Computed values

We ran r²SCAN on bismuth on the lanthanum site (Bi_La) in hexagonal La2O3 [P-3m1] (total magnetic moment 1 μB for q = -1 and 0 μB for q = -2) (remark: one charge is never the lowest (negative U); the same atoms are lower as another defect; the host also self-traps holes; such barriers missed their lab check, and real ones can be far lower) and found that its classical barrier for hole capture at charge state -2 (configuration-coordinate diagram) is 1.47 eV and its Marcus activation energy for hole capture by the defect in charge state -2 is 0.91 eV.